{"formula": "kaliochalcite (KH3Cu2S2O10)", "xc": "HSE06", "computed gap between filled and empty levels [eV]": 3.863, "largest spin moment on one atom [μB]": 0.777}
{"formula": "Mg2EuH6", "sg": "P4/mmm, #123", "case": "Pb on the Mg site (PbMg), 1 in 8", "xc": "PBEsol", "computed gap between filled and empty levels [eV]": 0.000}
{"formula": "InGaNAs", "sg": "Pmc21", "case": "O substituting for N, 1 in 8", "xc": "r2SCAN", "computed gap between filled and empty levels [eV]": 0.000}
{"formula": "Hg2CdS3", "sg": "I-4m2, #119", "case": "neutral native S interstitial (S_i), 30-atom cell", "xc": "PBEsol", "computed gap between filled and empty levels [eV]": 0.000}
{"formula": "Ruddlesden-Popper TiSr2O4", "case": "Sc on the Sr site (ScSr), 1 in 10", "xc": "DSH", "computed gap between filled and empty levels [eV]": 0.000}
{"formula": "GaInLi2S4", "sg": "I-4, #82", "case": "Pb on the Ga site (PbGa), 1 in 4", "xc": "HSE06", "computed gap between filled and empty levels [eV]": 0.000}
{"formula": "Ga2Ag2Se3Te", "sg": "C2, #5", "xc": "vdW-DF2", "computed gap between filled and empty levels [eV]": 0.166}
{"formula": "InSiTe3", "sg": "P-31m, #162", "case": "Bi on the Te site (BiTe), 1 in 18", "xc": "rVV10", "computed gap between filled and empty levels [eV]": 0.000}